According to SG4, Y4Bi3PS4 (space group I-42m) (remark: doubtful) has a DOS within ~0.4 eV of E_F of 0.099 states/eV per atom and an enthalpy of mixing ΔH_mix from the P4/nmm end members YBiS and YPS of 15.48 meV atom⁻¹.
At the DFT-PBEsol level, neutral Vac_{Nb} (site 5 of 5) in TaNb14Rh (space group P4/mmm) (simulation box of 32 atoms) shows a DOS within ~0.4 eV of E_F of 1.092 states/eV per atom.
According to DFT-PBEsol, the (11-20) surface of YAgSe2 (space group P-3m1) (12.1 Å film) has a theoretical E_g^dir of 1.460 eV.
According to DFT (r2SCAN), Ca6Ge2O (space group P21/c) has a theoretical widest band gap in the vicinity of the Fermi level of 0.584 eV and a theoretical energy gap between occupied and unoccupied states of 0.584 eV.
At the r2SCAN+rVV10 level, neutral Vac_{Sr} (9-fold site) in Ruddlesden-Popper Sr3Mn2O7 (simulation box of 48 atoms) (remark: not the ground state) shows a total spin moment per cell of 26 μ_B and a largest local magnetic moment (spin contribution) of 2.531 μ_B.
According to hybrid DFT (HSE06), a two-dimensional crystal of Hf3ZrTiSe9Cl (distant pair) (remark: doubtful: it includes the strain energy of another functional's geometry) has a pair binding energy (negative = bound) of 0.101 eV.
At the DFT (LDA) level, the (100) Fr2AsOF5 surface (space group I4mm) (9.5 Å slab) (remark: doubtful: it includes the strain energy of another functional's geometry) shows a surface energy per unit area of 0.17 J/m2.
According to MACE-MPA-0 (machine-learned potential), Pt5PdCu4 (space group P4/mmm) has a ΔH_f of -0.12 eV per atom.